| Formula | Symmetry | Functional | Result |
|---|---|---|---|
| SrAuAl4 | Cmcm | r²SCAN | DOS(EF) (with SOC) 0.27 per eV per atom |
| O24P6Sn5 | R-3 | r²SCAN | bulk modulus under hydrostatic loading 66.1 GPa |
| CS3Zr3 | P21/m | r²SCAN | reflectivity (450 nm) 35 %; reflectivity (550 nm) 35 %; reflectivity (633 nm) 37 %; reflectivity (650 nm) 37 % |
| Cs2FeO4 (caesium ferrate) | Pnma | r2SCAN+U | per-atom electron population of the occupied Cs(5p) states 5.9; occupied Cs 5p band centre relative to the VBM -6.66 eV; per-atom electron population of the occupied Fe(3d) states 5.7; occupied Fe 3d band centre relative to the VBM -4.78 eV; per-atom electron population of the occupied O(2p) states 4.8; occupied O 2p band centre relative to the VBM -2.23 eV |
| CoPt2 intermetallic | I41/amd | r²SCAN | product of resistivity and electron mean free path along the least favourable axis 14.0 ×10⁻¹⁶ Ω m²; current spin polarization 37 % |
| K2CuSb (potassium copper antimonide) | Cmcm | r2SCAN+rVV10 | Pugh's ductility index (B/G) 2.25; longitudinal sound velocity 3.12 km/s; transverse elastic wave velocity vt 1.65 km/s; mean sound speed 1.84 km/s; Debye temperature θD 173 K; lower limit of lattice thermal conductivity 0.36 W/(m K) |
| RbCr3O8 (rubidium chromium oxide) | C2/m | r2SCAN+U | mean Bader atomic volume of rubidium 26.1 Å^3; mean Bader atomic volume of chromium 7.4 Å^3; mean Bader atomic volume of oxygen 16.4 Å^3 |
| Co5Ni intermetallic | Cmmm | r²SCAN | perceptual lightness L* 82; a* 3; color parameter b* 3; C* value in CIELAB color space 4 |